DFT results

- bare θ-TaN(0001), ending in Ta, surface Ta atom (bonded to 3 N, and to F and Mo of the adsorbate; 0.1 Å above the adsorbate-free surface's top heavy atom) beside reacted MoF6 (split into F4Mo (on Ta) and 2 × F (on Ta)), coverage = 1.12/nm2: PBEsol ΔSCF on r2SCAN+rVV10 geometries (remark: its lab check passed, but had no case like this; the surface is metastable, as it has a lower form; other products may be lower) core-level Ta 4f7/2 binding-energy shift (relative to the substrate's own line) -0.45 eV